Computed values

the reaction Ru(EtCp)2* → Ru(cyclo[C(CH2CH3)CCHCHCH])(EtCp)* + H* on Ru(10-15) precovered with 5.9 O per nm², 1.69 nm² cell by harmonic transition-state theory on optB88-vdW//rev-vdW-DF2 (remark: the same calculation in rev-vdW-DF2 missed its lab check on clean surfaces' barriers; the layer rearranges into a higher form than its reference, and a lower one may exist; the search may have missed a lower arrangement of the layer; may be too fast, as any rise to the separated fragments isn't counted) => log10 of the reaction probability per collision from the gas (300 °C, if the layer doesn't block it) 0.0
alpha-cristobalite SiO2 (101) surface carrying 4.9 × 10¹⁴ single silanols/cm², band of the antisymmetric C-H stretch of CH3 bonded to N (the lower in wavenumber of 2 such; 3 modes per cell) at the reacting site after the step O-SiMe3* + Sn(NMe2)4 → O-Sn(NMe2)3* + SiMe3(NMe2) (earlier: SiMe3(NMe2) binds at O-H and loses NMe2 as HNMe2), cell area 1.6 nm² by r2SCAN+rVV10 (remark: such values missed their lab check in r2SCAN+rVV10; the product may have lower forms) => harmonic wavenumber (intensity-weighted mean) 3034 cm-1, anharmonic wavenumber (Morse estimate) 2905 cm-1, harmonic wavenumber with D in place of H 2246 cm-1
anatase TiO2 co-doped with 1 Ga and 1 V on Ti sites per 16 formula units, lowest in energy of the arrangements tried, cell shape and volume relaxed, space group P1, parent anatase cell axes with a ≤ b by r2SCAN+rVV10 (remark: not checked against measurements) => lattice constant a 3.762 Å, lattice constant b 3.776 Å, lattice constant c 9.521 Å, volume per formula unit 33.82 Å³, largest deviation of a cell angle from 90° 0.3 degrees
cubic Y2O3 (Ia-3), Al on Y's site, charge +1, spin 1/2, on the Y site with 6 O at a mean 2.28 Å, about C1 symmetry, nucleus: O with 3 Y at 2.23 to 2.34 Å, with the most spin by PBEsol on HSE06 geometries => isotropic ¹⁷O hyperfine coupling a -20.4 MHz, axial ¹⁷O hyperfine coupling b (A∥ = a + 2b) -81.9 MHz, quadrupole coupling eQVzz/h of ¹⁷O -9.24 MHz, net spin on the atom (in its Voronoi cell) 0.558 electrons
amorphous Y2Si2O7, reaction Y-O + NH3 → Y-NH2 + H-O of one molecule with one Y-O bond, at one 2.37 Å bond picked as typical, with the attacked Y bonded to 7 O, and the leaving O to 1 Si and 2 Y at angles of 87° and 129° to the bond by PBE0-D3(BJ) on r2SCAN+rVV10 geometries (remark: a learned potential made the glass) => theoretical gap of the cell at Γ (before the molecule comes) 6.63 eV, theoretical gap of the cell at Γ (with the molecule beside it, before it reacts) 7.00 eV
hydroxylated MgO(111), with 13.1 bridging OH per nm², band of the bend of OH bonded to three Mg (the highest in wavenumber of 4 such; one mode per cell) at the reacting site after the step O-H* + Hf(NMe2)4 → O-Hf(NMe2)3* + HNMe2, 0.9 nm² cell by r2SCAN+rVV10 (remark: not checked against measurements; the product may have lower forms) => infrared intensity (per cell, field normal to the surface) 12 km/mol
a shorted capacitor of polar (Pca21) Hf0.5Zr0.5O2 (111) between Ru(0001) electrodes, 6 cation planes thick, ordered alloy, hcp Ru strained to fit the film, abrupt single-domain model, polarization counted from cubic fluorite, with Sc in place of all the outermost cations and 1/2 O removed for each outermost cation at its top interface, at the top electrode by LDA on r2SCAN+rVV10 geometries (remark: the same calculation in r2SCAN+rVV10 missed its lab check; includes any change in the interface's bonding) => change in the electron barrier on polarization switching (pointing away from the electrode minus toward it) 0.05 eV
InGaAs2, recoiling Ga atom, CuAu-ordered zinc blende structure, bonded to 4 As, 144-atom cell at 0 K, kicked along [-0.61 -1 0.69], 12° from pointing at a bonded neighbour, on a line that passes 0.5 Å from the As atom 2.4 Å ahead, one trajectory after a recoil of 15.7 eV by r2SCAN molecular dynamics => closest Ga-In approach in the cell 2.75 Å, closest In-In approach in the cell 2.76 Å
reaction Ta(NH3)(Cp)* → Ta(Cp)* + NH3* on N-terminated ε-TaN(10-11) by harmonic transition-state theory on rev-vdW-DF2 (remark: this method missed its lab check on barriers; the barrier may be far too high, as the path may not begin at the reactant's lowest pose) => log10 of the forward rate constant in s⁻¹ (200 °C) 5.5, log10 of the forward rate constant in s⁻¹ (300 °C) 7.1, log10 of the forward rate constant in s⁻¹ (400 °C) 8.3, log10 of the backward rate constant in s⁻¹ (300 °C, per site at unit coverages) 0.8
C on Si's site near the interface of SiO2 on the polar faces of 4H-SiC, 2.3 Å into the amorphous SiO2 from interface 2, the C face, (000-1), of 4H-SiC against SiO2, at a site bonded to 4 O by TASK (remark: one site in one model; includes a wider rearrangement of the stack; the same calculation in HSE06 missed its lab check) => transition level above valence band of 4H-SiC (+1/0) 0.17 eV
fluorine incorporated in place of oxygen in an amorphous In-Ga-O network (In-to-Ga ratio of 1 to 5), in place of an O atom that had two Ga neighbors at 1.84 and 1.87 Å and one In neighbor at 2.09 Å by r2SCAN (remark: a learned potential made the glass; not checked against measurements; one site in one model; one of its charges may have a lower form; in a larger cell the conduction band may take its electrons; includes a lasting rearrangement of the glass) => transition level below conduction band (+1/-1) -0.85 eV
wurtzite GaN co-doped with Zn (16.7% of cation sites) and Hf (16.7% of cation sites), (0001) epitaxial film, biaxial strain of 0%, alloy modelled by one Ga32Zn8Hf8N48 SQS, spatially uniform P reversal passing through hexagonal BN-like layers by HSE06 on r2SCAN+rVV10 geometries => theoretical band gap (at the transition state) 2.54 eV
interstitially incorporated Mo in amorphous MgAl2O4, total cell charge +2, mean over cells of the lowest-energy site by r2SCAN (remark: a learned potential made the glass) => Bader charge of Mo 1.37 e, net spin moment 4 μB
grain boundary diffusion of Ta along the Σ5 (210)[001] symmetric tilt grain boundary in fcc Rh by RPBE (remark: the same calculation in r2SCAN missed its lab check) => segregation energy from its most stable site in bulk Rh (negative if bound) -0.09 eV
TiN(111), with a full layer of O in the places of the next N, and H on one O in three, band of the antisymmetric Ti-O stretch of OH bonded to three Ti (8 modes per cell), 0.9 nm² cell by r2SCAN+rVV10 (remark: such values missed their lab check in r2SCAN+rVV10; an idealized termination) => harmonic wavenumber (intensity-weighted mean) 351 cm-1, harmonic wavenumber with D in place of H 332 cm-1
diffusion of the pair of substitutional Cl and a vacancy on Al sites in bulk Al3Sc by PBEsol (remark: the same calculation in r2SCAN missed its lab check) => migration barrier 1.51 eV